Calculated properties

1. Sc-Mn-Al compound ScMn4Al8 [#139]: DFT-r2SCAN average vacancy-set energy 1.91 eV
2. niobium selenide Nb2Se [#12], (001) facet: DFT-r2SCAN (remark: on (001), next to Nb) activation barrier Ea for H2O(ads) dissociation calculated with the r2SCAN functional 1.13 eV, r2SCAN H2O(g) dissociative chemisorption barrier 0.49 eV, r2SCAN energy of H2O fragments coadsorbed on neighboring sites -0.68 eV, DFT-r2SCAN transition-state energy for bond cleavage in H2O 0.493 eV
3. Sn8NiCd7Cu16S32 [#42]: r2SCANh V/N 21 Å³/atom
4. Ga4PtMg3Ag8F28 [#1]: DFT-r2SCAN theoretical density 5.57 g cm⁻³, E_compound − E_competing phases 42 meV/atom, cohesive energy 3.93 eV/atom
5. V3SeCl7 [#186]: DFT-r2SCAN B0 16 GPa
6. MgGa2O4 [P21/c]: DFT-r2SCAN calculated electronic band gap 3.3 eV
7. mercury zinc sulfide HgZn2S3 [#9]: DD-r2SCANH with spin-orbit coupling Eg^dir − Eg (DD-r2SCANH) 0.00 eV
8. BaCa6O(PO4)4 [R-3m], interstitial H: the study of a defect (r2SCAN, against HSE06's band edges) defect formation energy at mid-gap under the most favorable growth conditions 0.77 eV